{"compound": "Mg7ZnS8", "space_group": "Cmmm", "system": "Bi substituting for Mg (site 1 of 4), 1 in 21", "method": "DFT (PBEsol)", "energy of substitution [eV]": 4.03}
{"compound": "ordered In0.75Al0.25P", "space_group": "#160", "system": "Zn incorporated on the Al sublattice (Zn_Al), 1 in 4", "method": "r2SCAN meta-GGA", "remark": "doubtful: it includes the strain energy of another functional's geometry", "energy of substitution [eV]": 1.51}
{"compound": "TiNbH4", "space_group": "R-3m", "system": "Zr substituting for Ti, 1 in 4", "method": "optB88-vdW", "remark": "doubtful: it includes the strain energy of another functional's geometry", "energy of substitution [eV]": -0.07}
{"compound": "Au5Sb", "space_group": "#155", "system": "Sn incorporated on the Sb sublattice (Sn_Sb), 1 in 4", "method": "DFT (PBEsol)", "remark": "doubtful", "energy of substitution [eV]": -0.57}